Computed values

Q: What does LAK on r²SCAN geometries give for a Ga atom (bonded to 4 O; 3.58 Å from the defect) at interstitial H (charge -1; as a hydroxyl; nearest metals Zn at 2.7 Å, In at 2.7 Å, Ga at 3.0 Å, Ga at 3.1 Å and In at 3.2 Å) in amorphous InGaZnO4 with a low mass density of 5.24 g cm⁻³ (remark: such values missed their lab check; a learned potential made the glass; metals trap two of the electrons, and in HSE06 such forms are almost never as stable as charge +1; includes a lasting rearrangement of the glass; the sign means little, as η is near 1)?
A: The ⁷¹Ga QCC (C_Q) is -17.9 MHz.